Q: What does G0W0@r2SCAN + r2SCAN relaxation energies give for Ru on Si's site in Si2ON2 [Cmc21] (remark: less sure for a partly filled d or f shell; a charge may not be stable; the host's gap may be too narrow; not converged with the cell's size; not checked against measurements)?
A: The trap level E$_{t}$ − E$_{v}$ (2-/-) is 5.75 eV.

Task: estimate the HSE06 hybrid DFT result for V_N near the Si$_{3}$N$_{4}$/GaN interface on the polar faces of GaN (5.1 Å into the amorphous Si3N4 from interface 1, the Ga face, (0001), of GaN against Si3N4, at a site bonded to 3 Si) (remark: one site in one model).
Answer: net spin polarization N↑ − N↓ in charge state -1 0.00 μ_B and smallest Si-Si interatomic distance across the vacant site (charge state -1) 2.34 angstrom

Task: estimate the r2SCAN meta-GGA result for carbon in an interstitial position in HZO [P-1] (an ordered alloy) (remark: the spin is unsure; a lower state may be missing).
Answer: no. of unpaired electrons for defect charge +4 0.0, no. of unpaired electrons for defect charge +2 0.0, no. of unpaired electrons for defect charge +1 1, no. of unpaired electrons for defect charge 0 0.0 and m$_{loc}$(C), q = +1, PAW-sphere projection 0.34 μ_B

Q: What does GGA-PBEsol give for carbon [Fd-3m] (in uniaxial strain normal to (110), lateral lattice held)?
A: The true axial stress σ$_{t}$ under 1.2% tensile strain is 13.6 GPa, the true axial stress σ$_{t}$ under 3% tensile strain is 32.1 GPa, the true axial stress σ$_{t}$ under 6% tensile strain is 58.0 GPa, the true axial stress σ$_{t}$ under 9% tensile strain is 78.6 GPa, the true axial stress σ$_{t}$ under 12% tensile strain is 94.2 GPa and the true axial stress σ$_{t}$ under 15% tensile strain is 105.5 GPa.

Q: What does HSE06 on r2SCAN geometries give for an In atom (neighbours O at 2.11, 2.13, 2.13, 2.20 and 2.27 Å; nearest metal In at 3.19 Å; 2.39 Å from the defect) at an O vacancy (charge +2; the missing O was bonded to 4 In; nearest metals In at 2.2 Å, In at 2.4 Å, In at 2.4 Å, In at 2.7 Å and In at 4.0 Å) in am-In$_{2}$O$_{3}$ (remark: such values missed their lab check, which had only other elements; a learned potential made the glass)?
A: The C_Q(¹¹⁵In) is -235 MHz and the asymmetry η$_{Q}$ of the quadrupole coupling tensor is 0.49.

Q: What does LAK give for Bi$_{2}$Nb$_{3}$S$_{6}$ [P6$_{3}$/mcm] (r2SCAN structure)?
A: The ρ₀λ product along a (constant mean free path approximation) is 28.5 ×10⁻¹⁶ Ω m², the ρλ along the c axis at constant λ is 53.2 ×10⁻¹⁶ Ω m² and the ρ×λ figure of merit (constant mean free path, from the isotropic average of the conductivity tensor) is 33.7 ×10⁻¹⁶ Ω m².

Q: What does ωB97M-V//ωB97X-D3(BJ) give for gaseous OsF3 (name: osmium trifluoride)?
A: The Os 5d AO contribution to the excess-electron MO (optimized anion) is 44 %, the Os 6s AO contribution to the excess-electron MO (optimized anion) is 24 %, the F 2p AO contribution to the excess-electron MO (optimized anion) is 22 %, the contribution from outside the free atoms' occupied shells to the extra electron's orbital in the optimised anion is 8 % and the root-mean-square orbital radius r$_{rms}$ of the excess electron (relaxed anion) is 1.6 angstrom.

Task: estimate the LAK on r2SCAN geometries result for an O atom (bonded to 2 In and 1 Zn; 3.52 Å from the defect) at an O vacancy holding one H (charge -1; as H on metal; the missing O was bonded to 2 In and 1 Zn; nearest metals Ga at 1.1 Å, Zn at 1.8 Å, Zn at 2.0 Å, In at 3.3 Å and Zn at 3.4 Å) in amorphous indium gallium zinc oxide with an atomic ratio of In:Ga:Zn = 3:1:1 (remark: such values missed their lab check; a learned potential made the glass; it may ionize in a larger cell; metals trap two of the electrons, and in HSE06 such forms are almost never as stable as charge +1).
Answer: C_Q (e²qQ/h) of ¹⁷O 4.08 MHz

Q: What does optB88-vdW//rev-vdW-DF2 give for the reaction Rh(C2H4)2(Cp)* → Rh(C2H4)2* + (Cp)* on Rh(111) (remark: the same calculation in rev-vdW-DF2 missed its lab check; the path may rise further; only an estimate, as no saddle converged)?
A: The activation energy (E$_{a}$) relative to the adsorbed reactant state is 0.51 eV and the transition-state energy referenced to the vapour-phase reactant is -0.86 eV.

Q: What does HSE06 on r2SCAN geometries give for an O atom (bonded to 4 In at 2.15 to 2.21 Å) in amorphous indium gallium zinc oxide with an atomic ratio of In:Ga:Zn = 10:1:1 (defect-free, quenched sample 4) (remark: such values missed their lab check; a learned potential made the glass; the sign means little, as η is near 1)?
A: The C_Q (e²qQ/h) of ¹⁷O is -1.16 MHz.

Q: What does LAK on r2SCAN geometries give for an H atom (neighbours Ga at 1.81 Å (which has 4 O), In at 1.84 Å (4 O); nearest O at 2.31 and 2.39 Å) at interstitial H (charge -1; as H on metal; nearest metals Ga at 1.8 Å, In at 1.8 Å, Zn at 2.5 Å, In at 2.8 Å and Ga at 2.8 Å) in amorphous In-Ga-Zn oxide (In:Ga:Zn = 4:2:3) (remark: such values missed their lab check, which had only other elements; a learned potential made the glass; usually not the lowest form at this charge)?
A: The ²H quadrupole coupling C_Q (eQV_zz/h) is 0.066 MHz and the asymmetry η$_{Q}$ of the quadrupole coupling tensor is 0.13.

Q: What does HSE06 hybrid DFT give for interstitial nitrogen in gallium(III) nitride (in its lowest form at each charge) (remark: not checked against measurements)?
A: The trace of the relaxation volume tensor for q = -1, E$_{F}$ at the VBM is 12.4 Å3, the relaxation volume (charge state -1, electron reservoir at the CBM) is 6.3 Å3, the rate of change of the formation energy with equibiaxial tensile strain in (001), charge -1, Fermi level at the top of the valence band is -274 meV/%, the minimum ∂E$_{form}$/∂ε over orientations, uniaxial tension along [100] with lateral relaxation, charge state -1, Fermi level at E$_{v}$ is -131 meV/% and the strain coefficient of the formation energy (tension positive) for uniaxial loading along [100] with free lateral relaxation, most positive over orientations, charge -1, Fermi level at E$_{V}$ is -16 meV/%.

Task: estimate the scalar-relativistic r2SCAN result for an isolated pair of neutral Ca and Mn atoms (lowest electronic state found, spin-unrestricted).
Answer: net number of unpaired spins at a separation of 0.2 Å 1, net number of unpaired spins at a separation of 0.25 Å 1, net number of unpaired spins at a separation of 0.3 Å 1, net number of unpaired spins at a separation of 0.35 Å 1, net number of unpaired spins at a separation of 0.4 Å 1 and net number of unpaired spins at a separation of 0.45 Å 1

Q: What does ωB97M-V//ωB97X-D3(BJ) give for the gas-phase dissociation ZrCp2Cl2⁻ → ZrCpCl2 + Cp⁻ (remark: not checked against measurements)?
A: The E$_{diss}$ at 0 K is 2.94 eV.

Task: estimate the B2GP-PLYP-D3(BJ)//ωB97X-D3(BJ) result for the gas-phase dissociative electron attachment e⁻ + NbMe3 → NbMe2 + CH3⁻ (remark: not checked against measurements).
Answer: thermodynamic energy threshold E$_{thr}$ at 0 K 2.81 eV

Q: What does RPBE//rev-vdW-DF2 give for an adlayer of TiCp on Si-terminated C49-TiSi2(021) (axes a < c < b) (1.9 nm² cell) (remark: not checked against measurements)?
A: The average formation energy per adsorbate with respect to solid Ti, CH$_{4}$ gas and H$_{2}$ gas, 3.7 adsorbates/nm² is 5.18 eV and the average formation energy per adsorbate with respect to solid Ti, CH$_{4}$ gas and H$_{2}$ gas, 4.2 adsorbates/nm² is 5.46 eV.

Q: What does r2SCAN on r2SCAN+rVV10 geometries give for a C atom (bonded to 3 H and N) of gaseous N-methylmethanimine (MeNCH2) (isolated molecule)?
A: The atoms-in-molecules (AIM) charge on C in the ground state is 0.40 e and the final-state partial charge on C from Bader analysis, including the charge of the core hole is -0.75 e.

Task: estimate the GGA-PBEsol result for interstitial C at the coincidence interface of Al-terminated θ-CuAl2(001) with TiN(001) (one solute atom per 0.72 nm², matched at 1:4 surface cells, rotated by 0°, TiN strained by 0.3% and 0.3%) (remark: the same calculation in r2SCAN missed its lab check; an idealized interface, with no sites tried inside the TiN).
Answer: Rice-Wang ΔW$_{sep}$ per solute, solute retained on the cleaved TiN surface (< 0 embrittling) 0.92 eV

Task: estimate the ωB97M-V/SMD//B3LYP-D4 with no outer waters result for the aqueous conversion of [Ru(C2H3O2)(H2O)5]⁺ (octahedral, singlet, ligand bound by 1 carboxyl O) to [Ru(C2H3O2)(H2O)4]⁺ (octahedral, singlet, ligand bound by 2 carboxyl O) (balanced by liquid water; ligand, in any protonation state: acetate) (remark: not checked against measurements).
Answer: change in standard Gibbs free energy at 25 °C 11.4 kJ/mol

Q: What does rev-vdW-DF2 give for NH3 adsorbed on Ru(0001) precovered with 9.8 CH per nm² (1.02 nm² cell) (remark: this method missed its lab check on clean surfaces)?
A: The adsorption energy E$_{ads}$ (negative = bound) is -1.06 eV and the adsorption energy penalty vs. the clean surface (positive = weaker binding) is 0.13 eV.

Task: estimate the transition-state theory on rev-vdW-DF2//r2SCAN+rVV10 result for HfCl4 adsorbed on clean amorphous HfO$_{2}$ (1.19 nm² cell, gas at 10 Pa) (remark: this method missed its lab check on desorption; one patch of a glass that a learned potential made; the adsorbed molecule has a nearly broken bond).
Answer: log₁₀ of the equilibrium fractional surface coverage of the undissociated molecule at 250 °C, reactions excluded 0.0

Task: estimate the r2SCAN meta-GGA result for O at the Σ13 (431)[-111] STGB in bcc Mo (one solute atom per 1.01 nm²) (remark: only its sign was checked against measurements).
Answer: ΔW$_{sep}$ per solute atom (Rice-Wang), as-cleaved solute site, negative for embrittlement -1.82 eV and W$_{sep}$(segregated) − W$_{sep}$(clean), as-cleaved solute position -0.29 J m⁻²

Task: estimate the harmonic transition-state theory on rev-vdW-DF2 result for formation of cyclo[CCCH$_{2}$CH$_{2}$CH(O)CH]* and H* from cyclo[CCHCH(O)CH$_{2}$CH$_{2}$CH]* on the W(110) facet (remark: this method missed its lab check on barriers).
Answer: log10(k$_{f}$/s⁻¹) at 200 °C 11.0, log10(k$_{f}$/s⁻¹) at 300 °C 11.4, log10(k$_{f}$/s⁻¹) at 400 °C 11.7 and 300 °C reverse rate constant per site at unit coverages, log10(k/s⁻¹) 2.7

Task: estimate the PBE0-D3(BJ)//ωB97X-D3(BJ) result for the gas-phase ion-pair formation e⁻ + P2 → P⁺ + P⁻ + e⁻ (parent molecule: diphosphorus) (remark: not checked against measurements).
Answer: thermodynamic energy threshold E$_{thr}$ at 0 K 14.55 eV

Q: What does rev-vdW-DF2//r2SCAN+rVV10 give for HfCl$_{4}$ on α-cristobalite SiO$_{2}$(101) with 4.9 Si-CH$_{3}$/nm² (coverage 0.61 per nm², intact) (remark: not checked against measurements)?
A: The adsorption energy (negative if bound) is -0.28 eV.

Q: What does r2SCAN+rVV10 give for a C atom (bonded to H, 2 C and Sc; C-C 1.41 to 1.42 Å, C-Sc 2.50 Å; one of 6 alike) of gaseous tris(methylcyclopentadienyl)scandium (Sc(MeCp)3) (isolated molecule)?
A: The d(C–H) is 1.08 angstrom.

Task: estimate the r2SCAN+rVV10//rev-vdW-DF2 result for the reaction Ta(N(CH3)2)5(g) + Si2H6(g) → TaSi2(s) + 5 CH3NCH2(g) + 11/2 H2(g) (remark: this method missed its lab check, putting depositions too far uphill).
Answer: ΔE$_{rxn}$ (electronic) 5.88 eV, ΔG at 200 °C with each gas at 1 bar -0.76 eV, ΔG at 300 °C with each gas at 1 bar -1.93 eV and ΔG at 400 °C with each gas at 1 bar -3.12 eV

Task: estimate the optB88-vdW//PBE0-D3(BJ) result for the gas-phase reaction SiCl4 → SiCl3 + Cl.
Answer: Δ$_{r}$H(298 K) 429.7 kJ/mol

Q: What does DFT-LDA give for LaGaO$_{3}$ (ilmenite type) (stress-free) (remark: not checked against measurements; the ilmenite-type cell is probably only metastable; the ilmenite-type cell's phonons weren't tested)?
A: The energy difference ΔE relative to the perovskite structure is 1139.2 meV per formula unit.

Q: What does HSE06 (relaxed in HSE06) give for amorphous indium gallium zinc oxide (In:Ga:Zn = 5:1:3 in atomic ratio) with interstitial hydrogen (168-atom sample no. 1, Fermi level at the conduction band minimum, against ½H2) (remark: a learned potential made the glass; the activation energy is too high, to judge by measurements)?
A: The E$_{f}$ + E$_{m}$ (lowest formation energy, long-range migration barrier), q = +1 is 0.03 eV.

Q: What does r2SCAN+rVV10 with HSE06 band edges give for H on Te's site in rhombohedral Sb2Te3 [R-3m] (on the 6c site with 3 Sb neighbours at a mean 3.00 Å) (remark: a lower state may be missing; a charge may not be stable; a further charge may be stable; this method missed its lab check)?
A: The max. stable charge state q is 1 e.

Task: estimate the ωB97M-V//ωB97X-D3(BJ) result for the GeHBr⁺ + H + 2e⁻ channel in electron ionization of gaseous GeH$_{2}$Br (remark: not checked against measurements).
Answer: thermodynamic energy threshold E$_{thr}$ at 0 K 11.05 eV